## Pb2SSe (space group R-3m), (11-20) surface, 4.2 Å film
GGA-PBEsol results
electron affinity: 3.2 eV

## HgMgSeTe(11-20) slab (space group R3m), slab thickness = 11.2 Å
PBE+D3(BJ) results
electron affinity: 3.8 eV

## VMo2ReS8, sheet
GGA-PBE results
electron affinity: 4.4 eV

## InAlZnO4(11-20) slab (space group R3m), slab thickness = 6.6 Å
PBE+D3 results
electron affinity: 4.6 eV